Simulation summary

Compound, Symmetry, Method, Remark, Result
barium zinc fluoride, R-3m, DFT-PBEsol, doubtful: the cell is unstable against strain in DFT, elastic constant C11 48.98 GPa; elastic constant C12 104.5 GPa; elastic constant C13 69.43 GPa; elastic constant C33 102.0 GPa; elastic constant C44 35.34 GPa
RbZn2AsS, I-4m2, PET-MAD-S 1.6 (machine-learned potential), doubtful: the cell is unstable against strain in DFT, elastic constant C11 78.44 GPa; elastic constant C12 32.41 GPa; elastic constant C13 16.44 GPa; elastic constant C33 100.4 GPa; elastic constant C44 -1.87 GPa
NaCu3O2, R-3m, SevenNet-l3i5 (machine-learned potential), -, elastic constant C11 56.54 GPa; elastic constant C12 60.50 GPa; elastic constant C13 45.58 GPa; elastic constant C33 67.43 GPa; elastic constant C44 4.78 GPa
PdNi2, P63/mmc, EAM (force field), -, elastic constant C11 174.7 GPa; elastic constant C12 175.6 GPa; elastic constant C13 55.53 GPa; elastic constant C33 302.4 GPa; elastic constant C44 3.48 GPa
KNbSe3, R3m, DFT-PBE, doubtful: the cell is unstable against strain in DFT, elastic constant C11 60.90 GPa; elastic constant C12 34.73 GPa; elastic constant C13 22.23 GPa; elastic constant C33 51.33 GPa; elastic constant C44 -12.37 GPa
Ni2AgSn, F-43m, RPBE, doubtful: the cell is unstable against strain in DFT, elastic constant C11 112.4 GPa; elastic constant C12 126.8 GPa; elastic constant C44 63.76 GPa
gold, Im-3m, PET-OMat-S (machine-learned potential), -, elastic constant C11 139.2 GPa; elastic constant C12 140.6 GPa; elastic constant C44 44.53 GPa
ZnSiPSb, R3m, PET-MAD-S 1.6 (machine-learned potential), -, elastic constant C11 60.25 GPa; elastic constant C12 65.87 GPa; elastic constant C13 36.80 GPa; elastic constant C33 113.8 GPa; elastic constant C44 29.63 GPa